V2SSeTe2 (space group P3m1, #156) was studied in rev-vdW-DF2, where its crystallographic density D$_x$ equals 6.030 g/cc, its mean NN distance equals 2.556 Å, its lattice parameter along the a axis equals 3.377 Å, its c equals 13.05 Å and its average distance from the V site to its 6 nearest neighbors equals 2.569 Å.